[AM05] gallium aluminum antimonide GaAl₄Sb₅ [Cm]: computed direct gap Eg,dir = 1.077 eV; vs experimental value: Al0.8Ga0.2Sb (alloy, F-43m): band gap = 1.49 eV (300 K, cast ingot, p-type 8.6e17 to 2.8e18 cm-3, optical)
[HISS] tantalum arsenide [I4₁md], under uniaxial strain of +1.5% in the [001] direction, other dimensions fixed: computed band gap = 0.00 eV
[r2SCAN meta-GGA] intermetallic IrCu₅ [R32]: ρ = 11.69 g/cc, mean nearest-neighbor separation = 2.569 Å, length of lattice vector a = 4.451 Å, c lattice constant = 12.67 Å, mean Ir-site bond distance (CN = 12) = 2.575 Å
[r2SCAN meta-GGA] In₄NSb₃ [Pmm2]: ρ = 5.985 g/cc, mean nearest-neighbor separation = 2.505 Å, length of lattice vector a = 4.335 Å, cell parameter along the b axis = 8.859 Å, c lattice constant = 6.058 Å, mean Sb-site bond distance (CN = 4) = 2.820 Å
[r2SCAN-L] RbNa2F3 [Immm] (remark: doubtful: it includes the strain energy of another functional's geometry): heat of formation = -2.80 eV per atom
[DFT-LDA] yttrium silver gallium silicide Y₂Ag₄GaSi₃ [Amm2] (remark: doubtful: it includes the strain energy of another functional's geometry): alloy formation enthalpy from the I4/mmm parent compounds YAg₂Si₂ and YAg₂Ga₂ = -9.838 meV/atom
[HISS] cesium barium bromide CsBaBr₃ [Pnma] (remark: without LO-TO splitting): highest optical phonon frequency at Γ = 147 cm^-1
[TM] intermetallic Pt₂CuAl₃ [P-3m1]: electronic DOS in a window of about ±0.2 eV centered on the Fermi energy = 0.210 states/eV per atom